First-principles data

Task: estimate the r2SCAN+rVV10 result for Ba3OTe2 (Pnma) (at 300 K).
Answer: lattice thermal conductivity along the a axis 0.93 W/(m·K), κ$_{ph}$ ∥ b 1.8 W/(m·K) and κ$_{lat}$ (c axis) 0.84 W/(m·K)

Q: What does r2SCAN+SOC give for Sr$_{3}$GeO (Imma) (remark: The undoped crystal's own electrons and holes change the coefficient by 10 μV/K or more up to 10¹⁸ per cm³ at 600 K and up to 10¹⁹ at 900 K, and the second set's often at heavier doping and lower temperature too. Those values hang on the gap, and on giving electrons and holes the same relaxation time. r2SCAN usually makes a gap too narrow. HSE06 gives these bands a gap of 0.56 eV)?
A: The intrinsic Seebeck coefficient at 300 K is -8 μV/K, the intrinsic Seebeck coefficient at 600 K is -1 μV/K and the intrinsic Seebeck coefficient at 900 K is 3 μV/K.

Task: estimate the r2SCAN+SOC result for Cs$_{2}$PSe$_{5}$ (P$\bar{1}$).
Answer: intrinsic Seebeck coefficient at 900 K -562 μV/K

Task: estimate the r2SCAN result for silver thioarsenate (I$\bar{4}$2m).
Answer: electron Fröhlich parameter α$_{e}$ 0.288, e⁻ polaron binding energy 7.7 meV, polaron mass for electrons 0.17 m_0 and average energy of the polar longitudinal-optic modes 27 meV

Task: estimate the r2SCAN+rVV10 result for MgSnAsP (Cc) (at 300 K).
Answer: lattice thermal conductivity along the a axis 12 W/(m·K), κ$_{ph}$ ∥ b 11 W/(m·K) and κ$_{lat}$ (c axis) 14 W/(m·K)

Task: estimate the r2SCAN+SOC result for holes in Mo$_{2}$SeS$_{3}$ (P3m1) (remark: The undoped crystal's own electrons and holes change the coefficient by 10 μV/K or more up to 10¹⁹ per cm³ at 900 K, and the second set's often at heavier doping and lower temperature too. Those values hang on the gap, and on giving electrons and holes the same relaxation time. r2SCAN usually makes a gap too narrow. HSE06 gives these bands a gap of 1.16 eV).
Answer: peak relaxation-time-normalized power factor at 900 K with S at least 100 μV K⁻¹ in absolute value 16 ×10¹⁰ W/(m K² s)

Q: What does r2SCAN give for Cu2ScAlO4 (P-3m1)?
A: The mean Cu on-site force constant is 168 N/m, the mean Sc on-site force constant is 319 N/m, the mean Al on-site force constant is 230 N/m and the mean O on-site force constant is 243 N/m.

Q: What does r2SCAN and r2SCAN+rVV10 give for defect chalcopyrite zinc gallium telluride (I$\bar{4}$)?
A: The n$_{o}$ is 3.004 and the n$_{c}$ is 3.028.